DFT results

1. Mg1 O1, Mg vacancy complexed with Sc incorporated on the Mg sublattice (V$_{\mathrm{Mg}}$–Sc$_{\mathrm{Mg}}$), charge -1, atom: O with 5 Mg at 1.98 to 2.05 Å, 2.2 Å from the defect: r2SCAN ΔSCF (remark: such values missed their lab check) E$_{B}$(O 1s) − E$_{B}$(O 1s, perfect crystal) -1.15 eV, O 1s BE shift due to initial-state effects, relative to the perfect lattice -1.23 eV, final-state term of the O 1s CLS (referenced to the defect-free bulk) 0.08 eV
2. AlH(CH$_{3}$)$_{2}$ adsorbate on the CoAl(110) slab with mixed Al–Co termination and a pre-existing Cl adlayer of 6.6 atoms/nm², surface cell area 0.91 nm²: optB88-vdW//rev-vdW-DF2 (remark: the same calculation in rev-vdW-DF2 missed its lab check on clean surfaces; an adsorbed state may be short-lived; it may split as it lands) change in E$_{ads}$ with respect to the pristine surface (positive = less strongly bound) 0.49 eV